First-principles data

Q: What does HLE17 give for hexagonal K$_{2}$SeS (#186) (+1.5% equibiaxial strain in (0001))?
A: The calculated minimum direct band gap is 1.999 eV.